Computed values

crystal & space group & theory & result \\
\hline
SrIrAs$_{2}$ & Cmcm & DFT (r2SCAN) & ε$_{2}$^inter(3 eV) 9.7; ε$_{2}$^inter(5 eV) 7.2 \\
Ba3RhBi & Pm-3m & r2SCAN+rVV10 & ε$_{2}$^inter(3 eV) 10; ε$_{2}$^inter(5 eV) 6.1 \\
Sc$_{5}$Pd$_{3}$ & P6$_{3}$/mcm & DFT (r2SCAN) & ε$_{2}$^inter(3 eV) 8.4; ε$_{2}$^inter(5 eV) 7.2 \\
Ba$_{2}$RhPtIn$_{6}$ & Immm & DFT (r2SCAN) & ε$_{2}$^inter(3 eV) 11; ε$_{2}$^inter(5 eV) 4.3 \\
TaPdP$_{2}$ & Pnma & DFT (r2SCAN) & ε$_{2}$^inter(3 eV) 15; ε$_{2}$^inter(5 eV) 12 \\
RuPt$_{2}$ & Immm & DFT (r2SCAN) & ε$_{2}$^inter(0.5 eV) 141; ε$_{2}$^inter(0.75 eV) 89; ε$_{2}$^inter(1 eV) 64; ε$_{2}$^inter(1.25 eV) 61; ε$_{2}$^inter(1.5 eV) 55; ε$_{2}$^inter(2 eV) 34 \\
ordered W$_{0.5}$Mo$_{0.5}$B & I$\bar{4}$m2 & DFT (r2SCAN) & ε$_{2}$^inter(0.5 eV) 85; ε$_{2}$^inter(0.75 eV) 59; ε$_{2}$^inter(1 eV) 48; ε$_{2}$^inter(1.25 eV) 44; ε$_{2}$^inter(1.5 eV) 34; ε$_{2}$^inter(2 eV) 30 \\
Sc$_{5}$Co$_{4}$Pt & P4/mmm & DFT (r2SCAN) & ε$_{2}$^inter(0.5 eV) 23; ε$_{2}$^inter(0.75 eV) 23; ε$_{2}$^inter(1 eV) 23; ε$_{2}$^inter(1.25 eV) 17; ε$_{2}$^inter(1.5 eV) 14; ε$_{2}$^inter(2 eV) 15 \\